First-principles data

- cubic TiCa6O8 in Fm-3m: r2SCAN bulk modulus 115 GPa
- cubic Al3Sc4Li in Im-3m: r2SCAN bulk modulus 72 GPa